First-principles data

* monoclinic HfO2 (P21/c), V_Hf, charge -1, spin 1/2, about C1 symmetry, nucleus: O with 3 Hf at 2.06 to 2.09 Å, 2.89 Å from the atom with the most spin: r2SCAN on HSE06 geometries (remark: the state is in doubt) ¹⁷O quadrupolar coupling constant CQ 0.79 MHz, Voronoi spin population of the atom 0.017 electrons
* low quartz (SiO2), N_O-Ga_Si pair, charge 0, spin 1, about C1 symmetry, nucleus: O with 1 Si at 1.59 Å and 1 Ga at 1.77 Å, 2.86 Å from the atom with the most spin: r2SCAN on HSE06 geometries ¹⁷O quadrupolar coupling constant CQ -4.56 MHz, Voronoi spin population of the atom 0.018 electrons
* α-Al2O3 (R-3c), V_O-N_O pair, charge +2, spin 1/2, about C1 symmetry, nucleus: O with 4 Al at 1.86 to 2.03 Å, 2.5 Å from the atom with the most spin: r2SCAN on HSE06 geometries ¹⁷O quadrupolar coupling constant CQ 1.93 MHz, Voronoi spin population of the atom 0.029 electrons
* ordered Hf0.5Zr0.5O2 (Pc), Ga_Hf, polar orthorhombic phase, Hf and Zr in alternate (001) planes, charge -2, spin 1/2, about C1 symmetry, nucleus: O with 1 Ga at 1.96 Å, 1 Hf at 2.07 Å and 1 Zr at 2.09 Å, 1.96 Å from the atom with the most spin: DD-PBE0 on HSE06 geometries (remark: this charge is never the stable one; the sign means little, as η is near 1) ¹⁷O quadrupolar coupling constant CQ -2.46 MHz
* anatase TiO2 (I41/amd), Y_Ti, charge +1, spin 1, about D2d symmetry, nucleus: O with 2 Ti at 2.13 to 2.14 Å and 1 Y at 2.33 Å, with the most spin, mean of 2 alike: r2SCAN on HSE06 geometries (remark: a lower, rearranged state exists) ¹⁷O quadrupolar coupling constant CQ -13.7 MHz, Voronoi spin population of the atom 0.842 electrons
* wurtzite ZnO (P63mc), Ni_Zn, charge +1, spin 3/2, about C3v symmetry, nucleus: O with 4 Zn at 1.95 to 1.98 Å, 4.96 Å from the atom with the most spin, mean of 6 alike: r2SCAN on HSE06 geometries ¹⁷O quadrupolar coupling constant CQ -0.47 MHz, Voronoi spin population of the atom 0.007 electrons
* beta-Ga2O3 (C2/m), V_Ga-F_O pair, charge +1, spin 3/2, on the Ga site with 4 O at a mean 1.84 Å and the O site with 3 Ga at a mean 1.91 Å, about Cs symmetry, nucleus: O with 3 Ga at 2.01 to 2.06 Å, 3.03 Å from the atom with the most spin: r2SCAN on HSE06 geometries (remark: the ground state is unsure) ¹⁷O quadrupolar coupling constant CQ -12.9 MHz, Voronoi spin population of the atom 0.811 electrons
* zircon-type ZrSiO4, V_Zr, charge -3, spin 1/2, about Cs symmetry, nucleus: O with 1 Si at 1.69 Å and 1 Zr at 2.37 Å, with the most spin: r2SCAN on HSE06 geometries (remark: this charge is never the stable one; the state is in doubt) ¹⁷O quadrupolar coupling constant CQ -13.1 MHz, Voronoi spin population of the atom 0.795 electrons
* c-In2O3, O_i-O_i pair, charge +1, spin 1/2, about C1 symmetry, nucleus: O with 1 O at 1.46 Å and 2 In at 2.08 to 2.24 Å, part of the defect, 2.64 Å from the atom with the most spin: r2SCAN on HSE06 geometries ¹⁷O quadrupolar coupling constant CQ -19.5 MHz, Voronoi spin population of the atom 0.056 electrons